Calculated properties

PET-OMAD-S (machine-learned potential) predicts that AsBa2NZn (space group P21/m, No. 11) has an E_f of -0.8 eV/atom.

HSE06 gives the (0001) facet of Fe6Ga (space group R-3m, No. 166) (5.7 Å thick film) (remark: doubtful: the cells may be in different spin or electronic states, so their differences needn't come from the stated change) a work function of 3.7 eV.